When SiHCl3 on fluorinated r-SnO2(110) with terminal and bridging F densities of 4.7 and 4.7 nm⁻² (coverage 0.78 per nm², reacted: split into SiF2Cl2 (with F2 from the surface, unbound) and HCl (unbound), 1 Si-H and 1 Si-Cl bonds opened and 1 Cl-H bond formed) is calculated with r²SCAN+rVV10 (remark: not checked against measurements; electrons probably enter the slab's conduction band, so it's sensitive to the cell and method; depends on the slab's thickness; other products may be lower), the reactive adsorption energy from the gas (negative if exothermic) is -1.00 eV.
We ran vdW-DF2 on TaCl5 on θ-TaN(0001), clean Ta-terminated slab (coverage 1.12 per nm², reacted: split into TaCl3 (on Ta) and 2 × Cl (on Ta), 2 Ta-Cl bonds opened) (remark: the same calculation in r2SCAN+rVV10 missed its lab check; the surface is metastable, as it has a lower form; other products may be lower) and found that its reactive adsorption energy from the gas (negative if exothermic) is -5.09 eV.
When adsorbed hexafluoro-1,3-butadiene on a bare Al(111) surface (coverage 0.91 per nm², reacted: split into 2 × F (on Al) and C4F4 (on Al), 2 C-F bonds opened) is calculated with rev-vdW-DF2 (remark: the same calculation in r2SCAN+rVV10 missed its lab check; other products may be lower), the reactive adsorption energy from the gas (negative if exothermic) is -5.06 eV.
When adsorbed NF3 on clean MgO(100) (coverage 0.71 per nm², reacted: split into NF (on Mg and O) and 2 × F (on Mg), 2 F-N bonds opened) is calculated with r²SCAN+rVV10 (remark: not checked against measurements; other products may be lower), the reactive adsorption energy from the gas (negative if exothermic) is -1.66 eV.
We ran rev-vdW-DF2 on acetic acid adsorbed on clean Re(0001) (coverage 0.95 per nm², reacted: split into C2H4O (on Re) and O (on Re), 1 C-O bond opened) (remark: the same calculation in r2SCAN+rVV10 missed its lab check; other products may be lower) and found that its reactive adsorption energy from the gas (negative if exothermic) is -1.72 eV.
When adsorbed ClF3 on clean InP(110) (coverage 0.68 per nm², reacted: split into Cl (on In and P), 2 × F (on In) and F (on P), 3 Cl-F bonds opened) is calculated with ωB97M-V//r²SCAN+rVV10 (remark: the same calculation in r2SCAN+rVV10 missed its lab check; other products may be lower), the reactive adsorption energy from the gas (negative if exothermic) is -9.32 eV.
We ran ωB97M-V//r²SCAN+rVV10 on ZnEt2 adsorbed on clean GaP(110) (coverage 0.80 per nm², reacted: split into ZnC2H5 (on P) and C2H5 (on Ga), 1 Zn-C bond opened) (remark: the same calculation in r2SCAN+rVV10 missed its lab check; other products may be lower) and found that its reactive adsorption energy from the gas (negative if exothermic) is -1.80 eV.
When acetic acid adsorbed on bare tetragonal SrTiO3(001), SrO-ended (coverage 0.83 per nm², reacted: split into C2H3O2 (on Sr) and H (on O), 1 O-H bond opened) is calculated with rev-vdW-DF2//r²SCAN+rVV10 (remark: the real surface's reconstruction is left out; other products may be lower), the reactive adsorption energy from the gas (negative if exothermic) is -2.41 eV.